* LaOs2B2 [Fddd], (111) surface: RPBE adsorption energy of N by RPBE -0.90 eV
* LaIr₂As₂ [P4/nmm, tetragonal], (100) face: RPBE adsorption energy of N by RPBE 0.00 eV, adsorption energy of O by RPBE -0.83 eV, adsorption energy of N less that of O by RPBE 0.83 eV
* CeNiGa [P6̄2m, hexagonal], (112̄1) face: RPBE (remark: relaxed again to a volume 9% larger than its try's) adsorption energy of N by RPBE -0.63 eV
* LaNi₃CuZn [P2/m, monoclinic], (001) face: RPBE adsorption energy of N by RPBE -0.71 eV
* La2Ni2Zn [Immm], (011) surface: RPBE adsorption energy of N by RPBE -1.71 eV
* La₂Ir₂Al [Cmce, orthorhombic], (010) face: RPBE adsorption energy of N by RPBE -1.05 eV
* tetragonal WB, (001) face: RPBE adsorption energy of N by RPBE -0.81 eV, adsorption energy of O by RPBE -0.41 eV, adsorption energy of N less that of O by RPBE -0.40 eV
* L12 ZrIr₃, (111) face: RPBE adsorption energy of N by RPBE -0.85 eV, adsorption energy of O by RPBE -0.30 eV, adsorption energy of N less that of O by RPBE -0.55 eV